DFT results

crystal, symmetry, case, method, remark, electron work function [eV]
Lu2BiO2, I4/mmm, "(101) surface, 3.6 Å film", r2SCAN+D3(BJ)-ATM, -, 3.69
MgYNiCu, F-43m, "(110) surface, 4.6 Å film", HISS+SOC, -, 2.80
Nb3V5(100), "Cmmm, #65", thickness t = 7.8 Å, PBEsol, -, 3.78
Ba2GaSn6(110), "Fm-3m, #225", thickness t = 14.4 Å, optB88-vdW, -, 3.53
Fe5CoNi4, P4/mmm, "(110) surface, 7.0 Å film", r²SCAN, -, 4.54
Ba4Sr2Ca3(010), "C2/m, #12", thickness t = 4.7 Å, HISS, -, 2.40
CaIrNiP2(100), "I-4m2, #119", thickness t = 5.9 Å, r2SCAN+rVV10, -, 4.03
Au3Ag2In(100), "Pmmn, #59", thickness t = 7.2 Å, r2SCAN+SOC, -, 4.73
chrome carbide(110), "Cmcm, #63", thickness t = 10.7 Å, PBEsol, -, 4.35
Au2Pd3Sn2(001), "C2/m, #12", thickness t = 13.1 Å, PBEsol, -, 4.65
Pt3AgCu8(001), "C2/m, #12", thickness t = 6.4 Å, vdW-DF2, "doubtful: the cells may differ in a second way, such as a distortion that only some of them made, so their differences needn't come from the stated change", 5.38
ScZr2Co, Pnma, "(001) surface, 8.5 Å film", HSE06, -, 3.94
YAu2In, -, "film with its surfaces parallel to the (110) planes, approximately 7 Å thick, with Hg on the outermost Au sites", PBEsol, -, 4.31
Sr3BiS4, I4/mmm, "(100) surface, 6.0 Å film", HSE06, doubtful, 1.99
Mg3Au2In, Pmc21, "(110) surface, 11.9 Å film", PBEsol, -, 3.93
MgRuRhSi(110), "F-43m, #216", thickness t = 12.6 Å, r2SCAN+SOC, -, 4.35
CaLaCuGa(110), "F-43m, #216", thickness t = 5.1 Å, HSE12s, -, 3.01
PdTeI2, -, "S_{I} (2-fold site) in a sheet, 25% S doping", PBEsol, doubtful, 5.84
AgAl3, P4/nmm, "(100) surface, 5.7 Å film", PBEsol, -, 4.18
NaCl-type neptunium nitride(001), -, thickness t = 9.6 Å, r²SCAN, -, 2.21
V3Mo3Al(100), "P-1, #2", thickness t = 10.2 Å, HSE06, -, 4.33
VPt3(0001), "P6_3/mmc, #194", thickness t = 4.5 Å, r²SCAN, -, 5.39
RuRh4Pt4(100), "I4/mmm, #139", thickness t = 12.2 Å, PBEsol, -, 4.96
Fe4Pt3Pd2, C2/m, "(001) surface, 7.7 Å film", vdW-DF-C09, -, 4.89
Ti3Nb3GeSi2(10-10), "P-62m, #189", thickness t = 11.8 Å, PBEsol, -, 4.24
MgScZr2(110), "P4mm, #99", thickness t = 11.1 Å, HSE03, -, 3.49
TiNb3C2As2(11-20), "P3m1, #156", thickness t = 8.2 Å, r²SCAN, -, 4.12
Ta4CoP, P4/mcc, "(101) surface, 5.7 Å film", BEEF-vdW, -, 4.34
InBiS2(100), "P2_1/m, #11", thickness t = 12.5 Å, LDA, doubtful, 4.74
HfCoSi(001), "Pnma, #62", thickness t = 10.5 Å, r²SCAN, -, 3.61
MgInBi(110), "F-43m, #216", thickness t = 12.4 Å, HSE06, doubtful, 3.83
Sc3ZnAl3Ge2(10-10), "P-62m, #189", thickness t = 11.7 Å, r²SCAN, -, 3.37